Simulation summary

Calculations on an adlayer of cod on Rh(100) (1.82 nm² cell, cod: 1,5-cyclooctadiene) with RPBE//rev-vdW-DF2 (remark: not checked against measurements) yield an adsorption energy per adsorbate averaged over the adlayer, 0.6 per square nanometre, negative if bound of -0.34 eV, an adsorption energy per adsorbate averaged over the adlayer, 1.1 per square nanometre, negative if bound of -0.28 eV, an adsorption energy per adsorbate averaged over the adlayer, 1.7 per square nanometre, negative if bound of 0.08 eV, an adsorption energy per adsorbate averaged over the adlayer, 2.2 per square nanometre, negative if bound of 0.28 eV, an adsorption energy per adsorbate averaged over the adlayer, 2.8 per square nanometre, negative if bound of 0.03 eV and an adsorption energy per adsorbate averaged over the adlayer, 3.9 per square nanometre, negative if bound of 0.96 eV.